{"formula": "BiSbTeSe₂", "sg": "R3m, rhombohedral", "case": "(01-18) surface plane", "xc": "r2SCAN+rVV10", "surface energy [J m⁻²]": 0.3}
{"formula": "D8m Cr₅Si₃", "case": "(001) surface plane, spin polarization neglected", "xc": "r2SCAN", "surface energy [J m⁻²]": 2.6}
{"formula": "BiZr2O2", "sg": "I4/mmm", "case": "(105) surface", "xc": "r2SCAN+rVV10", "surface energy [J m⁻²]": 1.2}
{"formula": "MnCoAl2", "sg": "I4/mmm", "case": "(112) surface", "xc": "r2SCAN", "surface energy [J m⁻²]": 1.7}
{"formula": "Mg2RhAg", "sg": "P4/mmm", "case": "(001) surface", "xc": "r2SCAN", "surface energy [J m⁻²]": 0.9}
{"formula": "ScNi₆Zn₆", "sg": "Immm, orthorhombic", "case": "(001) surface plane, spin polarization neglected", "xc": "r2SCAN", "surface energy [J m⁻²]": 1.7}
{"formula": "MoIn₃Al₈Sb₁₂", "sg": "P1, triclinic", "case": "(2-11) surface plane", "xc": "r2SCAN+rVV10", "surface energy [J m⁻²]": 0.8}
{"formula": "CaAu5", "sg": "F-43m", "case": "(111) surface", "xc": "r2SCAN", "surface energy [J m⁻²]": 0.8}
{"formula": "HfRe₂", "sg": "P6₃/mmc, hexagonal", "case": "(10-13) surface plane", "xc": "r2SCAN", "surface energy [J m⁻²]": 3.1}
{"formula": "Ba2Zn3As2O2", "sg": "I4/mmm", "case": "(105) surface", "xc": "r2SCAN", "surface energy [J m⁻²]": 0.6}
{"formula": "YSb₃S₆", "sg": "P2₁/m, monoclinic", "case": "(201) surface plane", "xc": "r2SCAN+rVV10", "remark": "perhaps lowered by a distortion", "surface energy [J m⁻²]": 0.3}
{"formula": "CdIn₂SnAs₄", "sg": "I-42m, tetragonal", "case": "(102) surface plane", "xc": "r2SCAN+rVV10", "surface energy [J m⁻²]": 0.7}